Computed values

r2SCAN+rVV10 gives the (010) surface of MgAl2SiN4 (Pmn21) a valence band maximum below the vacuum level of 5.07 eV.
r2SCAN+rVV10 gives Ag2HgGeS4 (I-42m, No. 121) a cell volume per atom of 22.8 Å3/atom.